Simulation summary

## (2×2)-O/Ru(0001) (0.25 ML, hcp hollow), surface Ru atom (bonded to 9 Ru, and to Mo of the adsorbate; 1.2 Å below the adsorbate-free surface's top heavy atom) beside reacted Mo(C6H6)2 (split into C6H6Mo (on O and Ru) and C6H6 (with no bond to the surface)), at a coverage of 0.99/nm²
r2SCAN ΔSCF on r2SCAN+rVV10 geometries results
remark: its lab check passed, but had no case like this; other products may be lower
Ru 3d5/2 core-level binding energy (CLBE, Fermi-level reference, aligned to one measured peak): 279.66 eV
Ru 3d5/2 binding energy shift relative to the substrate peak: -0.34 eV
Ru 3d5/2 CLS in the initial-state approximation, relative to the substrate peak: -0.29 eV
Ru 3d5/2 XPS shift due to final-state effects, measured from the substrate's own peak: -0.05 eV